{"compound": "Cd6HgTe7", "space_group": "R3m", "system": "+3% uniaxial strain along [0001], other dimensions held", "method": "PBE", "E(ε) − E(0) [meV per atom]": 5.887, "σ_uniaxial (tensile > 0) [GPa]": 1.712}
{"compound": "α-KBH4", "space_group": "F-43m", "system": "+2% uniaxial strain along [110], other dimensions held", "method": "SevenNet-l3i5 (machine-learned potential)", "E(ε) − E(0) [meV per atom]": 0.326, "σ_uniaxial (tensile > 0) [GPa]": 0.414}
{"compound": "InNaO", "space_group": "P4/mmm", "system": "-0.5% biaxial strain in the (001) plane", "method": "PET-OMat-S (machine-learned potential)", "E(ε) − E(0) [meV per atom]": 0.223, "mean in-plane stress σ_∥ (positive = tensile) [GPa]": -0.432}
{"compound": "Mo4SSeTe6", "space_group": "P3m1", "system": "+0.75% uniaxial strain along [11-20]", "method": "rev-vdW-DF2", "E(ε) − E(0) [meV per atom]": 0.471, "σ_uniaxial (tensile > 0) [GPa]": 0.892}
{"compound": "GeSi2O6", "space_group": "C2", "system": "+3% biaxial strain in the (001) plane", "method": "PET-OMat-S (machine-learned potential)", "E(ε) − E(0) [meV per atom]": 6.287, "mean in-plane stress σ_∥ (positive = tensile) [GPa]": 2.299}
{"compound": "Ge3Si5", "space_group": "Pmm2", "system": "+1% biaxial strain in the (001) plane", "method": "PET-OMat-S (machine-learned potential)", "E(ε) − E(0) [meV per atom]": 1.863, "mean in-plane stress σ_∥ (positive = tensile) [GPa]": 1.375}
{"compound": "Y2ScInN4", "space_group": "Cm", "system": "+2% biaxial strain in the (001) plane", "method": "r²SCAN", "E(ε) − E(0) [meV per atom]": 10.42, "mean in-plane stress σ_∥ (positive = tensile) [GPa]": 5.633}
{"compound": "Co3Ni2Si10", "space_group": "Immm", "system": "-1.5% biaxial strain in the (001) plane", "method": "SevenNet-l3i5 (machine-learned potential)", "E(ε) − E(0) [meV per atom]": 3.978, "mean in-plane stress σ_∥ (positive = tensile) [GPa]": -3.398}
{"compound": "BiSbSe3", "space_group": "R3m", "system": "-1.5% uniaxial strain along [11-20], other dimensions held", "method": "MACE-MPA-0+D3(BJ) (machine-learned potential)", "E(ε) − E(0) [meV per atom]": 1.393, "σ_uniaxial (tensile > 0) [GPa]": -1.119}
{"compound": "CsHgSbSe3", "space_group": "Cmc21", "system": "+2% biaxial strain in the (100) plane", "method": "PET-OMat-S (machine-learned potential)", "E(ε) − E(0) [meV per atom]": 2.112, "mean in-plane stress σ_∥ (positive = tensile) [GPa]": 0.484}
{"compound": "SiGe", "space_group": "Ama2", "system": "+0.8% uniaxial strain along [100]", "method": "r²SCAN", "E(ε) − E(0) [meV per atom]": 0.616, "σ_uniaxial (tensile > 0) [GPa]": 1.244}
{"compound": "Li4NH", "space_group": "I41/a", "system": "-1% biaxial strain in the (100) plane", "method": "PBEsol", "E(ε) − E(0) [meV per atom]": 0.047, "mean in-plane stress σ_∥ (positive = tensile) [GPa]": -0.352}
{"compound": "In2Ga3As5", "space_group": "Imm2", "system": "-2.4% biaxial strain in the (001) plane", "method": "LDA", "E(ε) − E(0) [meV per atom]": 9.311, "mean in-plane stress σ_∥ (positive = tensile) [GPa]": -2.640}
{"compound": "Li2ZrWO6", "space_group": "R3", "system": "-4.5% biaxial strain in the (0001) plane", "method": "SevenNet-0+D3(BJ) (machine-learned potential)", "E(ε) − E(0) [meV per atom]": 28.16, "mean in-plane stress σ_∥ (positive = tensile) [GPa]": -9.435}
{"compound": "HfZrSe4", "space_group": "I-4m2", "system": "+0.75% biaxial strain in the (001) plane", "method": "PET-OMat-S (machine-learned potential)", "E(ε) − E(0) [meV per atom]": 1.670, "mean in-plane stress σ_∥ (positive = tensile) [GPa]": 1.289}
{"compound": "Cs4ClBr3", "space_group": "Cmmm", "system": "-1.5% biaxial strain in the (001) plane, other dimensions held", "method": "PET-MAD-S 1.6 (machine-learned potential)", "E(ε) − E(0) [meV per atom]": 2.169, "mean in-plane stress σ_∥ (positive = tensile) [GPa]": -0.613}
{"compound": "AlIn3P4", "space_group": "P-43m", "system": "-1% uniaxial strain along [110]", "method": "PET-OMat-S (machine-learned potential)", "E(ε) − E(0) [meV per atom]": 0.735, "σ_uniaxial (tensile > 0) [GPa]": -0.939}
{"compound": "A15 V3Ga", "space_group": "Pm-3n", "system": "+1.8% shear strain between [001] and [110]", "method": "SevenNet-0 (machine-learned potential)", "E(ε) − E(0) [meV per atom]": 0.647, "shear stress [GPa]": 0.838}
{"compound": "HfVO4", "space_group": "Cmmm", "system": "+1.6% uniaxial strain along [100], other dimensions held", "method": "PBEsol", "remark": "doubtful", "E(ε) − E(0) [meV per atom]": 3.697}
{"compound": "SnSiC2", "space_group": "P-4m2", "system": "+1% biaxial strain in the (100) plane, other dimensions held", "method": "PET-OMat-S (machine-learned potential)", "E(ε) − E(0) [meV per atom]": 3.353, "mean in-plane stress σ_∥ (positive = tensile) [GPa]": 3.987}
{"compound": "Mg2SnGeO6", "space_group": "R3", "system": "+0.8% uniaxial strain along [1-100]", "method": "MACE-MPA-0 (machine-learned potential)", "E(ε) − E(0) [meV per atom]": 0.505, "σ_uniaxial (tensile > 0) [GPa]": 1.853}
{"compound": "rock-salt NiO", "system": "+1.6% biaxial strain in the (110) plane", "method": "MACE-MPA-0 (machine-learned potential)", "remark": "not the ground state", "E(ε) − E(0) [meV per atom]": 6.128, "mean in-plane stress σ_∥ (positive = tensile) [GPa]": 6.399}
{"compound": "Zn2SSe", "space_group": "P-4m2", "system": "+1.5% biaxial strain in the (100) plane", "method": "PBEsol", "E(ε) − E(0) [meV per atom]": 3.551, "mean in-plane stress σ_∥ (positive = tensile) [GPa]": 1.948}
{"compound": "HfZrO4", "space_group": "Cmmm", "system": "+3% uniaxial strain along [100]", "method": "WC", "E(ε) − E(0) [meV per atom]": 13.01, "σ_uniaxial (tensile > 0) [GPa]": 10.83}